| formula | space group | case | theory | remark | result |
|---|---|---|---|---|---|
| YSc3Al2N6 | C2/m | neutral Sc vacancy (site 1 of 2), 36-atom cell | DFT-LDA | - | calculated widest gap near the Fermi level 0.832 eV; calculated gap between filled and empty levels 0.000 eV |
| W2Al3Ge | Amm2, orthorhombic | - | r2SCAN meta-GGA | - | formation energy 0.0 eV/atom |
| AgAuS2 | C2/m | (010) surface, 3.6 Å film | r2SCAN meta-GGA | - | work function 6.0 eV |
| chi-WCo3 | - | titanium atom occupying a tungsten lattice site, 1 of 6 replaced | PBEsol+DMFT | - | largest lasting moment of a d shell in the paramagnet 0.231 μB; largest instantaneous moment of a d shell 1.613 μB |
| YSc2Hf3C6 | C2/m, monoclinic | - | PET-OMAD-S (machine-learned potential) | - | formation energy -0.6 eV/atom |
| Nb5Si3 | Fmmm | Sb substituting for Si (site 3 of 3), 1 in 12 | r2SCAN+SOC | doubtful: it includes the strain energy of another functional's geometry | substitution energy 2.7 eV |
| Nb2WTiO8 | Cmmm | (010) surface, 6.9 Å film | r2SCAN meta-GGA | - | work function 4.1 eV |
| Zr2WSi2 | P4/mbm, tetragonal | (100)-oriented surface, thickness t = 6.7 Å | r2SCAN meta-GGA | - | density of states within about 0.2 eV of the Fermi level 0.867 states/eV per atom |
| WMo | R3, rhombohedral | neutral tungsten on the molybdenum site (14-fold site), Mo-rich case, periodic cell with 32 atoms | DFT (PBEsol) | - | formation energy -0.2 eV |
| In2SnBr2I2 | C2/m, monoclinic | - | HSEsol | - | electron effective mass 0.54 m_e |
| V5Mn6Ge | Cmmm | (010) surface, 12.0 Å film | BEEF-vdW | doubtful: the result may owe much to the strain of another method's geometry | magnetic moment 0.4 μB/atom |
| Au6Cu5 | Immm, orthorhombic | (001)-oriented surface, thickness t = 17.8 Å | HSEsol | - | calculated band gap 0.0 eV |